{"compound": "mercury beryllium telluride (HgBeTe2)", "space_group": "I-42d", "method": "r²SCAN", "shear modulus [GPa]": 25, "Young's modulus [GPa]": 64}
{"compound": "Ta2Be3Al", "space_group": "P63/mmc", "method": "r²SCAN", "shear modulus [GPa]": 135, "Young's modulus [GPa]": 321}